DFT results

When an In atom (bonded to 5 O at 2.04 to 2.36 Å) in InGaZnO4 in a low-density amorphous state at 4.75 g/cm³ (melt-quench model no. 1, without defects) is calculated with HSE06 on r²SCAN geometries (remark: such values missed their lab check, which had only other elements; a learned potential made the glass), the C_Q(¹¹⁵In) is 271 MHz.